First-principles data

Within r2SCAN+rVV10, tetragonal SrGa₄ (101)/orthorhombic Sr₂SnS₄ (100) (remark: this method failed a lab check: work of separation) is found to have a work of separation (WoS) of 1.18 J m⁻².
Within r2SCAN+rVV10 with HSE06 band edges, Cmcm Ta3N5(110) on I41/a AgTcO4(001) is found to have a valence band lineup (film measured from the substrate) of 1.87 eV and a conduction band lineup (film measured from the substrate) of 1.59 eV.
Within HSE06, ZnIn₂GeN₄ in I4̄2m, no. 121 is found to have a computed band gap of 1.54 eV.
Within HSE06 with spin–orbit coupling, GaAs0.8125Sb0.1875/In0.1875Al0.1875Ga0.625As on In0.1875Al0.1875Ga0.625As(001) is found to have a conduction band lineup (second layer measured from the first layer) of 0.0391 eV, a valence band lineup (first layer measured from the second layer) of 0.310 eV, a computed Eg(first layer) of 0.936 eV and a computed Eg(second layer) of 1.29 eV.
MAX-phase Ti₂GaN (0001)/cubic TaN (100) was studied in r2SCAN+rVV10, where its work of separation (WoS) equals 3.99 J m⁻², its d_min (film–substrate) equals 2.03 angstrom and its work function difference (film minus the substrate) equals 1.80 eV.
Within r2SCAN+rVV10 with HSE06 band edges, the cubic MgTe₂ (100)/cubic KBr (100) heterojunction is found to have a valence band lineup (film measured from the substrate) of 1.48 eV and a conduction band lineup (film measured from the substrate) of -2.30 eV.
Within r2SCAN+rVV10 with HSE06 band edges, the orthorhombic BaCl₂ (001)/cubic GaAs (111)A heterojunction, coincidence cell 2 is found to have a valence band lineup (film measured from the substrate) of -3.40 eV and a conduction band lineup (film measured from the substrate) of 1.54 eV.
Within r2SCAN+rVV10, BiOCl monolayer in contact with Pd (110) is found to have an unrelaxed interfacial cleavage energy of 0.795 J m⁻², an interfacial spacing of 2.05 angstrom, a work function Φ of the contact of 4.86 eV and a VL shift on addition of the two-dimensional layer of -0.133 eV.
P42/mnm RuIn3(100) on C2/c BiVO4(010) was studied in r2SCAN+rVV10 with HSE06 band edges, where its valence band lineup (film measured from the substrate) equals 2.40 eV and its conduction band lineup (film measured from the substrate) equals -0.175 eV.
bcc Ta (100)/cubic antiperovskite Ca₃PN (100), coincidence cell 2 was studied in r2SCAN+rVV10, where its d_min (film–substrate) equals 1.90 angstrom and its interfacial dipole shift equals 1.67 eV.
tetragonal CoPt (001)/orthorhombic antiperovskite Ba₃GeO (010) was studied in r2SCAN+rVV10 (remark: this method failed a lab check: work of separation), where its work of separation (WoS) equals 1.39 J m⁻².
Within r2SCAN+rVV10, cubic Si (110)/cubic GaAs (100), coincidence cell 2 is found to have a d_min (film–substrate) of 2.34 angstrom.
cubic TiN (100)/L-Mg₂NF (001), coincidence cell 2 was studied in r2SCAN+rVV10 (remark: this method failed a lab check: work of separation), where its work of separation (WoS) equals 0.669 J m⁻².
α-Ti₃AlC₂ (0001)/tetragonal Sr₂TiO₄ (001) was studied in r2SCAN+rVV10 with HSE06 band edges (remark: this method failed a lab check: a barrier's change between two metals on one substrate), where its ΦBn equals -0.350 eV and its ΦBp equals 3.88 eV.
Within r2SCAN+rVV10, Fm-3m Rh(111) on P212121 BaSiO3(001) (remark: this method failed a lab check: work of separation) is found to have a work of separation (WoS) of 1.01 J m⁻².
Within r2SCAN+rVV10 with HSE06 band edges, the cubic Si (100)/defect chalcopyrite ZnIn₂Se₄ (100) heterojunction is found to have a valence band lineup (film measured from the substrate) of 0.764 eV and a conduction band lineup (film measured from the substrate) of 0.0634 eV.